When SiH2(NEt2)2 adsorbed on bare CoSi2(111), ending in a Si-Co-Si trilayer (molecular adsorption, coverage 0.91 nm⁻²) is calculated with r2SCAN+rVV10 (remark: not checked against measurements; partly dissociated, with a bond stretched by over 18%; at best metastable, as a reacted form is lower in r2SCAN+rVV10), the adsorption energy (negative if bound) is -2.27 eV.

We ran r2SCAN meta-GGA on Fe substituting for Ga at the As core of a 90° Shockley partial in cubic GaAs (space group F-43m) (Burgers vector 1/6⟨112⟩, line along ⟨110⟩, glide plane (111), core structure: glide set, with the double-period reconstruction, one defect per 16.0 Å of line) and found that its dNN(Fe) at the dislocation core, q = -1 is 2.45 Å, its Loewdin partial charge of the iron atom at the dislocation core, for overall defect charge -1 is 0.95 e, its local magnetic moment of Fe at the dislocation core, charge state -1 (Hirshfeld partitioning) is 3.33 μB, its lowest-energy site to core center distance (q = -1) is 0.7 Å and its ΔV/V (Voronoi) of its most favorable site in the clean core (q = -1) is 3.0 %.

We ran r2SCAN ΔSCF on r2SCAN+rVV10 geometries on a C atom (in C9H15Pt; bonded to 3 H and Pt; one of 3 alike) of the adsorbed product of the step Pt(MeCp)Me3 → C9H15Pt* + H* (Pt(MeCp)Me3 dissociates at a C-H bond of the ring's methyl) on bare Ru(0001) (coverage 0.99 per nm²) (remark: its lab check passed, but had no case like this; the product may have lower forms; a charge-transfer final state, so the main line may lie higher) and found that its binding energy of the C 1s photoemission line (zero at the Fermi level, calibrated using one measured line) is 284.48 eV.

When Si (space group Fd-3m) (in compression along [111], other stresses relaxed) is calculated with r2SCAN meta-GGA, the d(Si–Si) of the most stretched bond at a compressive strain of 0% is 2.356 Å, the d(Si–Si) of the most stretched bond at a compressive strain of 0.8% is 2.354 Å, the d(Si–Si) of the most stretched bond at a compressive strain of 2% is 2.351 Å, the d(Si–Si) of the most stretched bond at a compressive strain of 4% is 2.348 Å, the d(Si–Si) of the most stretched bond at a compressive strain of 6% is 2.344 Å and the d(Si–Si) of the most stretched bond at a compressive strain of 8% is 2.341 Å.

We ran ωB97M-V//ωB97X-D3(BJ) on the gas-phase dissociation GaHEt⁺ → GaEt⁺ + H (remark: not checked against measurements) and found that its E_diss at 0 K is 2.70 eV.

When the reactant complex of the gas-phase oxidative addition Ru(Me-amd)2(CO) + NH3 → RuH(Me-amd)2(NH2)(CO) (singlet; Me-amd: N,N'-dimethylacetamidinate) is calculated with ωB97X-D3(BJ), the length of the N–H bond that is cleaved in the reaction is 1.02 Å, the Mayer bond order of the reaction's scissile N–H bond is 0.96, the Ru–N distance (bond formed in the reaction) is 2.15 Å, the Ru-N Mayer bond order (bond formed by the reaction) is 0.45, the Ru–H distance (bond formed in the reaction) is 2.56 Å and the Ru-H Mayer bond order (bond formed by the reaction) is 0.03.

We ran HSE06+rVV10 on r2SCAN+rVV10 geometries on single Pd atom on free-standing ML 1H-MoS2 with an in-plane S divacancy, both vacancies in the top face at adjacent sites (remark: not checked against measurements) and found that its through-layer migration barrier for an atom landing on the upper face, relative to its landing site is 4.50 eV and its Ea for penetration of the sheet from below, from the landing site is 2.69 eV.

When the reaction cyclo[CCCH2CH2CCCH2CH2]* → cyclo[CCCH2CH2CCCH2CH]* + H* on Ir(211) is calculated with rev-vdW-DF2, the C–H distance in the transition state, breaking bond is 1.55 Å, the modulus of the imaginary harmonic frequency of the transition structure on a rigid slab is 778 1/cm, the transition-state net Bader charge of the adsorbate is -0.57 e and the ZPE correction to Ea,fwd is -0.14 eV.

We ran PBE0-D3(BJ)/SMD//B3LYP-D4 on the Si–N bond-breaking reaction between HF2⁻ and a cluster mimicking silicon nitride (Si(NH2)2F-NHSiH3) under aqueous conditions (plus 6 explicit H2O, etchant conc. 1 M, proceeding associatively) (remark: this method missed its lab check) and found that its Gibbs free energy of the reactant complex relative to the separated reactants at 25 °C is 20.4 kJ/mol, its G(TS1) − G(separated reactants) for Si–F formation at 25 °C is 39.0 kJ/mol, its relative free energy ΔG of the adduct IM1 at 25 °C (separated reactants taken as zero) is -27.4 kJ/mol, its ΔG(separated reactants → adduct Int2) at 25 °C is 16.0 kJ/mol, its ΔG(TS3, H transfer) vs. separated reactants at 25 °C is 19.2 kJ/mol and its relative Gibbs energy of intermediate 3 (adduct, 25 °C, separated reactants = 0) is 2.9 kJ/mol.

When a rocksalt MgO/BeO (001) superlattice (3 and 1 cation planes in turn, stress-free, space group Pmc21, pseudocubic axes a ≤ b) is calculated with DFT-LDA (remark: the same calculation in PBEsol on the r2SCAN+rVV10 structure missed its lab check; functionals give different space groups), the electronic contribution to the permittivity along a is 3.14, the ε^∞_bb is 3.14 and the ε∞ along c is 3.21.

We ran transition-state theory with Eckart tunneling on r2SCAN-D4//ωB97X-D3(BJ) on the gas-phase reaction Si(CH3)3(N(CH3)2) + SiH3OH → Si(CH3)3(OSiH3) + HN(CH3)2 (second reactant: a molecular model of a lone silanol, in its smallest model; surface modeled: silica) (remark: not checked against measurements) and found that its decadic logarithm of the reaction rate constant in cm³ per molecule per second at 100 °C in the high-pressure limit is -21.2, its decadic logarithm of the reaction rate constant in cm³ per molecule per second at 200 °C in the high-pressure limit is -20.1, its decadic logarithm of the reaction rate constant in cm³ per molecule per second at 300 °C in the high-pressure limit is -19.3 and its decadic logarithm of the reaction rate constant in cm³ per molecule per second at 400 °C in the high-pressure limit is -18.8.

When Au replacing In (Au_{In}) in cubic InP (space group F-43m) (M_tot = 1 μ_B at q = -1, M_tot = 0 μ_B at q = -2) is calculated with HSE06 hybrid DFT (remark: such values missed their lab check), the PL FWHM (0 K, electron capture, initial charge -1) is 0.12 eV and the free-to-bound emission linewidth at 0 K (hole capture in charge state -2) is 0.12 eV.

We ran HSE06 hybrid DFT on an oxygen divacancy (V_{O}–V_{O}) in cubic Y2O3 (ground-state configuration in each charge state) (remark: the supercell may bias an open shell's anisotropy; not checked against measurements) and found that its thermodynamic transition level ε(0/-1) relative to the valence band maximum at a hydrostatic volumetric strain of -1.5% is 5.261 eV, its thermodynamic transition level ε(0/-1) relative to the valence band maximum at a hydrostatic volumetric strain of +1.5% is 5.201 eV, its ε(0/-1) − E_VBM at -2% (001) biaxial strain, lowest-energy orientation is 5.257 eV, its ε(0/-1) − E_VBM at +2% (001) biaxial strain, lowest-energy orientation is 5.139 eV, its (0/-1) charge transition level above the VBM at -1% strain under uniaxial stress along [110], most favorable defect orientation is 5.224 eV and its (0/-1) charge transition level above the VBM at +1% strain under uniaxial stress along [110], most favorable defect orientation is 5.213 eV.

When a free-standing (100) film of 2 cation layers cut from cubic (Fm-3m) HfO2 (bare, held to its symmetry) is calculated with r2SCAN+rVV10 (remark: not checked against measurements; keeps its phase only while its symmetry is held), the surface energy (mean of both faces) is 3.32 J/m2, the energy with respect to the bulk monoclinic (P21/c) phase is 2838.0 meV per cation, the excess energy over the most stable geometry identified for the same slab is 1426 meV per cation and the absolute vacuum-level difference between the two surfaces is 0.00 eV.

When a Cl atom (bonded to 3 Cu of the surface; one of 2 alike) of reacted GaCl3 (split into ClGa (on Cu) and 2 × Cl (on Cu)) on adsorbate-free Cu(111) (θ = 1.14 nm⁻²) is calculated with r2SCAN+rVV10 (remark: other products may be lower), the shortest Cl–Cu bond length to the surface is 2.34 Å, the longest Cl–Cu(surf) bond length is 2.39 Å and the vertical position with respect to the top non-H surface atom prior to adsorption is 1.9 Å.

When CFO on Mo(110) is calculated with rev-vdW-DF2, the net adsorbate charge (Bader partitioning of the electron density) is -1.16 e, the adsorbate-induced work function change, one adsorbate per 1.12 nm² is 0.15 eV and the maximum harmonic vibrational wavenumber of the adsorbate is 1023 1/cm.

We ran rev-vdW-DF2 on atomic N on the Ni/Si-terminated NiSi(111) surface (axes b < a < c, 1.3 N atoms/nm², most stable site) and found that its N height above the topmost atoms of the clean surface is 0.51 Å, its closest nitrogen–silicon contact distance is 1.78 Å and its AIM atomic charge q_N is -2.07 e.

When the reaction [C2F3O2]* + Ru(EtCp)2 → EtCp* + [C2F3O2]Ru(EtCp) (Ru(EtCp)2 = bis(ethylcyclopentadienyl)ruthenium) at a full inhibitor layer of CF3COOH (bound by CF3COOH + NH2* → C2O2F3* + NH3; 3.4 per nm²) on amorphous Si3N4 with 4.3 NH2 and 4.3 NH per nm² (1.16 nm² cell, gas at 10 Pa) is calculated with transition-state theory on ωB97M-V//r2SCAN+rVV10 (remark: not checked against measurements; a structure isn't fully relaxed; from a constrained structure, not a true saddle; its edge-sharing tetrahedra may be unusually reactive; one patch of a glass that a learned potential made; other bonds change too; the slab has a lower form; with estimated vibrations), the common logarithm of the forward reaction rate coefficient (per second, from the adsorbed state) at 250 °C is -50.1.

When the Mn-vacancy pair (Mn_{Ga}–V_{Ga}) in hexagonal GaN (M_tot = 3 μ_B at q = -2, M_tot = 4 μ_B at q = -3) is calculated with HISS + one-dimensional multiphonon theory with HSE06 coupling (remark: a lower electronic state was found; such values missed their lab check badly, and real capture can be far faster), the direct MPE electron capture cross section at 300 K (initial charge -2) is 4.7e-22 cm².

When gaseous SnH2(NCMe) (name: (acetonitrile)dihydridotin) is calculated with ωB97M-V without VV10//ωB97X-D3(BJ), the dipole moment is 7.08 D.

We ran r2SCAN ΔSCF on r2SCAN+rVV10 geometries on an O atom (bonded to H and C, and to W of the surface) of intact adsorbed iPrOH on adsorbate-free W(110) (θ = 0.88 nm⁻²) (remark: not checked against measurements) and found that its core-level O 1s binding-energy shift (relative to O bonded to H and C in gaseous iPrOH, after adding the adsorbate-free surface's work function) is -0.10 eV, its initial-state part of the O 1s shift (relative to O bonded to H and C in gaseous iPrOH, after adding the adsorbate-free surface's work function) is 3.06 eV and its final-state (screening) part of the O 1s shift (relative to O bonded to H and C in gaseous iPrOH, after adding the adsorbate-free surface's work function) is -3.16 eV.

We ran harmonic transition-state theory on RPBE//rev-vdW-DF2 on the reaction Si2Cl6* → 2 SiCl3* on Si-terminated Mo3Si(110) (remark: only an estimate, as no saddle converged) and found that its log10 of the backward rate constant in site⁻¹ s⁻¹ at 300 °C and unit coverages is -10.5 and its log10 of the reactive sticking probability at 300 °C is -18.5.

We ran r2SCAN+rVV10 on Si2H6 adsorbed on a free sheet of graphene (coverage 0.77 per nm², intact) and found that its closest nonbonded contact between adsorbate Si and surface C is 3.59 Å, its largest Si-Si bond length change upon adsorption is 0.018 Å and its largest change in Si–H bond distance upon adsorption is 0.001 Å.

We ran CCSD(T)//ωB97X-D3(BJ) on gaseous CFCl (name: chlorofluoromethylene) and found that its vertical ionization energy is 10.97 eV, its adiabatic IE is 10.16 eV and its adiabatic EA is 1.00 eV.

When SiH3N(CH3)2* → N(CH3)2* + SiH3* on Si-terminated C54-TiSi2(111) is calculated with optB88-vdW//rev-vdW-DF2 (remark: not checked against measurements), the reaction energy relative to isolated adsorbed species, without coadsorbate interactions is -0.05 eV.

When pseudomorphic Cu/W(110) is calculated with RPBE (remark: the same calculation in r2SCAN+rVV10 missed its lab check on wetting), the ΔEf (ML 1) per atom vs. unstrained bulk metal, negative for wetting is -0.34 eV, the film growth energy per atom for monolayer 2, referenced to the relaxed bulk metal is 0.04 eV, the film growth energy per atom for monolayer 3, referenced to the relaxed bulk metal is 0.15 eV, the Δγ for the first monolayer, bulk-metal reference is -0.75 J/m2, the Eb(1 ML) = (E_slab + N E_atom − EML/slab)/N is 3.37 eV and the energy per atom for the first ML to go subsurface, under the outermost substrate layer is 1.39 eV.

We ran r2SCAN+rVV10 on the reaction HfCl3* → HfCl2* + Cl* (further dissociation; following HfCl4 → HfCl3* + Cl*; the grafted Hf is bonded to one N of the surface) on TiN(100) surface, no adsorbates or surface termination groups (A = 1.16 nm² per surface cell) and found that its TS bond length of the Hf–Cl bond that is cleaved is 3.53 Å and its lower bound on the TS imaginary frequency is 76 1/cm.

When an Al atom (bonded to H and 2 C, and to O of the surface) of intact adsorbed AlHMe2 on surface-hydroxylated (0001) α-Al2O3 (areal density of bridging OH = 15.3 nm⁻²) (θ = 0.73 nm⁻²) is calculated with r2SCAN ΔSCF on r2SCAN+rVV10 geometries (remark: its lab check passed, but had no case like this), the Al 2p3/2 relative binding energy (substrate line set to zero) is -0.44 eV, the initial-state part of BE(Al 2p3/2) − BE(substrate Al 2p3/2) is -0.53 eV and the Al 2p3/2 core-level shift from the substrate line (final-state part only) is 0.09 eV.

When an O atom (bonded to 1 In, 2 Ga and 1 Zn; 3.20 Å from the defect) at an O vacancy holding one H (charge -1; as H on metal; the missing O was bonded to 3 In; nearest metals In at 1.6 Å, In at 2.1 Å, In at 2.2 Å, Ga at 2.9 Å and Ga at 3.5 Å) in a-InGaZnO4 obtained at a quenching rate of 3 K ps⁻¹ is calculated with LAK on r2SCAN geometries (remark: such values missed their lab check; a learned potential made the glass; metals trap two of the electrons, and in HSE06 such forms are almost never as stable as charge +1), the ¹⁷O C_Q is -1.62 MHz.

We ran LC-ωPBE-D3(BJ)/SMD//B3LYP-D4 on the breaking of the Si-N bond of the SiN_x model cluster Si(NH2)2(OH)-NHSiH3 by the H3PO4/H3O⁺ pair in water (3 more waters included explicitly, 1 mol dm⁻³ etchant with its components already associated, proceeds associatively) (remark: this method missed its lab check) and found that its relative Gibbs energy of intermediate 3 (adduct, 25 °C, separated reactants = 0) is -84.4 kJ/mol and its Gibbs energy ΔG of the post-reactive complex relative to the reactants at infinite separation (25 °C) is -145.8 kJ/mol.

When a short-circuited W(110)/Hf0.5Zr0.5O2(001)/W(110) capacitor with a polar Pca2_1 film (4 cation planes thick, ordered alloy, bcc W strained to fit the film, abrupt single-domain model, polarization counted from cubic fluorite, at the interface that the polarization points toward) is calculated with r2SCAN+rVV10 (remark: not checked against measurements), the d(outermost film cations–first electrode plane) is 2.54 Å, the first-layer buckling of the electrode is 0.33 Å, the σ_Bader (electrode half next to the interface) is -0.14 e/nm², the mean QTAIM charge of the outermost O atoms in the film is -1.26 e and the maximum protrusion of film oxygen beyond the film's outermost cations is 0.89 Å.

We ran r2SCAN meta-GGA on an O atom (bonded to 3 In and 1 Zn at 2.07 to 2.34 Å) in a-In-Zn-O (cation ratio In:Zn = 1:1) (sample 4, generated by quenching, no defect introduced) (remark: such values missed their lab check; a learned potential made the glass) and found that its ¹⁷O C_Q is 2.47 MHz and its electric-field-gradient (EFG) asymmetry η is 0.30.